Computed values

According to optB88-vdW, Ga₅AlP₂As₄ (Pmm2) has a directional harmonic mean hole mass ⟨1/mh*⟩⁻¹ of 0.140 m_e.
At the OFR2 level, TiCrIrZn (F-43m) (up-up-down-down magnetic structure) shows a maximum spin magnetic moment on a single atom of 2.729 Bohr magnetons and an energy relative to the ferromagnetically initialized state of 189.5 meV per Cr atom.
At the PET-OMat-S (machine-learned potential) level, ZnInGaSe₂Te₂ (C2) (remark: without LO-TO splitting) shows an ω_max(Γ) of 222 cm^-1.
According to PET-OMat-S (machine-learned potential), ordered LuTe₀.₅S₀.₅ (R-3m) has a polycrystalline shear modulus in the Voigt-Reuss-Hill approximation of 35.71 GPa, a Hill-averaged Young's modulus of 93.17 GPa, an elastic modulus C11 of 120.3 GPa, an elastic modulus C12 of 48.54 GPa, an elastic modulus C13 of 62.78 GPa and an elastic modulus C33 of 129.3 GPa.
According to r2SCAN, LuCu₂As₂ (P-3m1) has a D(E) averaged from about 0.2 eV below to about 0.2 eV above EF of 0.417 states/eV per atom.
At the HSE06 level, Pd₃PtNi₆ (Cm) (Cm ordered phase, 36% dissimilar pairs) shows a calculated Eg of 0.0 eV.
At the PET-MAD-S 1.6 (machine-learned potential) level, Cu₂Au₂Sn (P3m1) shows an elastic modulus C11 of 120.0 GPa, an elastic modulus C12 of 114.3 GPa, an elastic modulus C13 of 76.65 GPa, an elastic modulus C33 of 180.9 GPa and an elastic modulus C44 of 20.64 GPa.
At the LDA level, Ti2ZrMoSe8 (C2/m) shows a calculated Eg of 0.0 eV.
At the HSE06 level, SrTiN₂O₈ (C2/c) shows a calculated smallest valence-to-conduction band gap at the same k-point of 3.772 eV.
According to HSE06, Hf₃Mn₂Ag (P4/mmm) (at a pressure of 15 GPa) has an atomic volume of 16 Å3/atom.
At the r2SCAN level, ε-titanium monoxide (+1.5% biaxial strain parallel to (0001)) shows a (0001) out-of-plane strain of -0.953 %.
At the PBEsol level, YHf4Mn5 (P4/mmm) shows a D(E) averaged from about 0.2 eV below to about 0.2 eV above EF of 1.180 states/eV per atom, a spin polarization P close to the Fermi level of -69.20 % and a maximum spin magnetic moment on a single atom of 1.556 Bohr magnetons.
According to r2SCAN, Sc₅IrIn₄ (P4/mmm) (+1% biaxial strain parallel to (001)) has a D(E) averaged from about 0.2 eV below to about 0.2 eV above EF of 0.704 states/eV per atom, a strain energy Es of 0.470 meV per atom and a mean in-plane stress (negative in compression) of 0.725 GPa.
At the r²SCAN+D3(BJ) level, NbSn₂Se₂S₄ (C2/m) (-1.5% biaxial strain parallel to (001)) shows an a-axis lattice constant of 13.41 Å, a b lattice parameter of 3.543 Å, a cell parameter along the c axis of 8.905 Å, a density ρ of 4.969 g/cc, a mean nearest-neighbor separation of 2.532 Å and a shortest center-to-vertex distance in the S coordination polyhedron of 2.497 Å.
According to SevenNet-0 (machine-learned potential), HfTiNb2Si8 (P2) has a bulk modulus K of 149 GPa.
At the PBEsol0 level, AuAgCl₆ (P312) (remark: doubtful) shows a calculated smallest valence-to-conduction band gap at the same k-point of 1.884 eV.